First-principles data

At the PBE0-D3(BJ)//ωB97X-D3(BJ) level, the gas-phase dissociative ionization e⁻ + Mo(CO)5(PMe3) → Mo(CO)4(PMe3)⁺ + CO + 2 e⁻ (remark: not checked against measurements) shows a thermochemical threshold energy at 0 K of 9.07 eV.
At the r2SCAN-D4//ωB97X-D3(BJ) level, the gas-phase dissociative ionization e⁻ + SiH(NHMe) → Si(NHMe) + H⁺ + 2 e⁻ (remark: not checked against measurements) shows a thermochemical threshold energy at 0 K of 16.68 eV.
According to r2SCAN-D4//ωB97X-D3(BJ), the gas-phase dissociative electron attachment e⁻ + TaO(OMe) → Ta(OMe)⁻ + O (remark: not checked against measurements) has a thermochemical threshold energy at 0 K of 7.96 eV.
At the B2GP-PLYP-D3(BJ)//ωB97X-D3(BJ) level, the gas-phase ion-pair formation e⁻ + ZnMe(OMe) → Zn(OMe)⁻ + CH3⁺ + e⁻ (remark: not checked against measurements) shows a thermochemical threshold energy at 0 K of 11.31 eV.
At the PBE0-D3(BJ)//ωB97X-D3(BJ) level, dissociative ionization of gaseous SiCl(NH₃) by electron impact to give SiCl + NH₃⁺ + 2 e⁻ (remark: not checked against measurements) shows a thermochemical threshold energy at 0 K of 10.97 eV.
According to PBE0-D3(BJ)//ωB97X-D3(BJ), Cl⁻ formation from gaseous InCl₂(NH₂) by electron-induced ion-pair dissociation, leaving InCl(NH₂)⁺ (remark: not checked against measurements) has a thermochemical threshold energy at 0 K of 7.69 eV.
According to CCSD(T)//ωB97X-D3(BJ), the gas-phase dissociative ionization e⁻ + CClI → CCl⁺ + I + 2 e⁻ has a thermochemical threshold energy at 0 K of 10.69 eV.
According to PBE0-D3(BJ)//ωB97X-D3(BJ), the gas-phase dissociative electron attachment e⁻ + TiCpCl2 → TiCpCl + Cl⁻ (remark: not checked against measurements) has a thermochemical threshold energy at 0 K of 0.89 eV.
According to ωB97M-V//ωB97X-D3(BJ), the gas-phase dissociative ionization e⁻ + RhCp(CO)(NMe3) → RhCp(CO) + NMe3⁺ + 2 e⁻ (remark: not checked against measurements; a ground state's spin is unsure) has a thermochemical threshold energy at 0 K of 9.15 eV.
At the B2GP-PLYP-D3(BJ)//ωB97X-D3(BJ) level, the Rh(CO)₂ + Br⁻ channel of DEA to gaseous RhBr(CO)₂ (remark: not checked against measurements) shows a thermochemical threshold energy at 0 K of -0.06 eV.
According to PBE0-D3(BJ)//ωB97X-D3(BJ), the gas-phase ion-pair formation e⁻ + HfCp(OH)2 → HfCp(OH)⁺ + OH⁻ + e⁻ (remark: not checked against measurements) has a thermochemical threshold energy at 0 K of 9.81 eV.
According to B2GP-PLYP-D3(BJ)//ωB97X-D3(BJ), the gas-phase ion-pair formation e⁻ + Sc(vinyl)Cl2 → ScCl2⁺ + C2H3⁻ + e⁻ (remark: not checked against measurements) has a thermochemical threshold energy at 0 K of 10.11 eV.
According to ωB97M-V//ωB97X-D3(BJ), the gas-phase ion-pair formation e⁻ + Mg(OH)(OtBu) → Mg(OtBu)⁺ (rearranged) + OH⁻ + e⁻ (remark: not checked against measurements) has a thermochemical threshold energy at 0 K of 9.95 eV.
According to B2GP-PLYP-D3(BJ)//ωB97X-D3(BJ), the gas-phase dissociative ionization e⁻ + MgMe(NH2) → MgMe + NH2⁺ + 2 e⁻ (remark: not checked against measurements) has a thermochemical threshold energy at 0 K of 14.65 eV.
At the B2GP-PLYP-D3(BJ)//ωB97X-D3(BJ) level, F⁻ formation from gaseous RhFCl by electron-induced ion-pair dissociation, leaving RhCl⁺ (remark: not checked against measurements) shows a thermochemical threshold energy at 0 K of 9.59 eV.
According to r2SCAN-D4//ωB97X-D3(BJ), the gas-phase dissociative ionization e⁻ + SiHMe → SiH⁺ + CH3 + 2 e⁻ (remark: not checked against measurements) has a thermochemical threshold energy at 0 K of 11.11 eV.
According to B2GP-PLYP-D3(BJ)//ωB97X-D3(BJ), the gas-phase dissociative ionization e⁻ + SeH(OiPr) → Se(OiPr)⁺ + H + 2 e⁻ (remark: not checked against measurements) has a thermochemical threshold energy at 0 K of 11.12 eV.
According to r2SCAN-D4//ωB97X-D3(BJ), the gas-phase ion-pair formation e⁻ + InH2(NEtMe) → InH(NEtMe)⁺ + H⁻ + e⁻ (remark: not checked against measurements) has a thermochemical threshold energy at 0 K of 8.52 eV.
According to PBE0-D3(BJ)//ωB97X-D3(BJ), the gas-phase dissociative ionization e⁻ + AlH3(NCMe) → AlH2(NCMe)⁺ + H + 2 e⁻ (NCMe: acetonitrile) (remark: not checked against measurements) has a thermochemical threshold energy at 0 K of 8.74 eV.
According to ωB97M-V//ωB97X-D3(BJ), the gas-phase dissociative ionization e⁻ + SnCl3(SMe) → SnCl2(SMe) + Cl⁺ + 2 e⁻ (remark: not checked against measurements) has a thermochemical threshold energy at 0 K of 16.58 eV.
According to PBE0-D3(BJ)//ωB97X-D3(BJ), the gas-phase ion-pair formation e⁻ + Mg(vinyl)2 → Mg(vinyl)⁺ + C2H3⁻ + e⁻ (remark: not checked against measurements) has a thermochemical threshold energy at 0 K of 9.14 eV.
At the ωB97M-V//ωB97X-D3(BJ) level, the gas-phase dissociative electron attachment e⁻ + Ti(OiPr)4 → Ti(OiPr)3⁻ + OiPr (remark: not checked against measurements) shows a thermochemical threshold energy at 0 K of 3.87 eV.
According to PBE0-D3(BJ)//ωB97X-D3(BJ), the gas-phase electron–BHFCl collision process yielding the BHF⁺ fragment ion, a neutral Cl atom and 2 free electrons (remark: not checked against measurements) has a thermochemical threshold energy at 0 K of 13.36 eV.
According to CCSD(T)//ωB97X-D3(BJ), the gas-phase dissociative electron attachment e⁻ + PbO → Pb⁻ + O (remark: not checked against measurements; some of this molecule's thresholds have a large triples correction) has a thermochemical threshold energy at 0 K of 3.66 eV.